| crystal | case | theory | remark | energy change on moving the solute from its most stable site in bulk Ru to this site (negative if bound) [eV] |
|---|---|---|---|---|
| interstitial C at the asymmetric 22° grain boundary (10 -9 -1 7)/(5 -11 6 7) in hcp Ru | site ranked 2 of 101 from the most stable by a learned potential, 0.84 solute atoms per nm² | RPBE | not checked against measurements; the solute changed the boundary's structure; includes a gain of the host's own | -1.59 |